DFT results

GGA-PBEsol gives SrH4O2Br2 in C2/m a volume of 20.8 Å³ per atom.
HSE06 gives NiCu7 in I4/mmm a formation energy of 0.03 eV per atom.
PET-MAD-S 1.6 (machine-learned potential) predicts that In3GaN2As2 in Pmm2 has a shear modulus (Hill average) of 36.82 GPa, a Young's modulus (Hill average) of 97.10 GPa, a Poisson's ratio (Hill average) of 0.319, a Vickers hardness (empirical estimate) of 5.559 GPa, a longitudinal speed of sound in a polycrystal of 4.750 km/s and a transverse speed of sound in a polycrystal of 2.451 km/s.
GGA-PBEsol predicts that CoPtNi2Al4 in P4mm has a magnetic moment of 0.05 μB per atom.
LDA predicts that fluorite-type AuIn2 (applied [001]–[110] shear of +5.4%) (remark: doubtful: the k-mesh, or the interpolation on it, may be too coarse) has a density of states within about 0.2 eV of the Fermi level of 0.350 states/eV per atom and a mean Fermi velocity of 11.20 10⁵ m/s.
GGA-PBEsol gives Hf3Nb2N5 in C2/m a density of states within about 0.2 eV of the Fermi level of 0.314 states/eV per atom.
r²SCAN predicts that Mg2PdAu3Zn10 in Cm has a volume of 15.8 Å³ per atom.
r²SCAN gives SbGa3Se4Te2 in Cm ([100] axis strained uniaxially by +0.8%) a longest distance from Ga to its first shell of neighbours of 2.673 Å and a mean transverse strain of -0.155 %.
HSE06 gives Ru2NiAl in Fm-3m (remark: doubtful: it includes the strain energy of another functional's geometry) a formation energy of -0.21 eV per atom.
r²SCAN predicts that AlMo in C2/m has a volume of 15.2 Å³ per atom.
optB88-vdW gives Na2MgI4 in Cmmm (remark: doubtful: it includes the strain energy of another functional's geometry) a formation energy of -1.52 eV per atom.
HSE06 gives Ta2Ag9Ni in I4/mmm (I4/mmm order with 67% unlike pairs) (remark: doubtful: it includes the strain energy of another functional's geometry) a formation energy of 0.48 eV per atom.
r²SCAN gives Ru2As3P in Pm (+2.4% biaxial strain parallel to (001)) an energy relative to the unstrained cell of 21.65 meV/atom and a mean in-plane stress, positive in tension of 8.615 GPa.
LDA+U predicts that HoNi3B2 in P6/mmm (remark: not the ground state) has a volume of 10.5 Å³ per atom.
GGA-PBEsol gives InGa4AlN6 in P3 ([0001] axis strained uniaxially by -1%) an onset of strong absorption (10 per μm) of 3.426 eV, a reflectance at 589 nm of 21.18 %, a refractive index at 589 nm of 2.665, an extinction coefficient at 589 nm of 0.303, a refractive index at 193 nm of 2.610 and an extinction coefficient at 193 nm of 1.422.
DD-r2SCANH gives CH7N7O4 in Pc a computed band gap of 5.97 eV.